Simulation summary

| formula | symmetry | case | method | theoretical minimum direct band gap [eV] | measured |
|---|---|---|---|---|---|
| rhombohedral BaTiO3 | R3m | +2.25% uniaxial strain along [11-20], other dimensions held | r²SCAN | 3.348 | unstrained BaTiO3 (tetragonal, P4mm): smallest direct gap 3.13 eV (single crystal, 298 K, from k^2 extrapolation, optical absorption edge) |